Within r2SCAN+rVV10, a film of ThNi₂(101̄1) [P6/mmm] on Cu₂SnTe₃(121) [Imm2] is found to have a work of separation of 2.07 J/m², a shortest distance across of 2.45 Å and a contact potential of -1.59 eV.
a film of CuBr(110) [F4̄3m] on Ga₇Te₁₀(011̄2) [R32] was studied in r2SCAN+rVV10, where its work of separation equals 0.342 J/m², its shortest distance across equals 2.45 Å and its interface dipole equals -0.0517 eV.